α-Ti3SiC2(0001) on top of cubic PbS(111); r2SCAN+rVV10; smallest cross-interface atomic separation 2.41 angstrom; dipole potential step across the interface 1.38 eV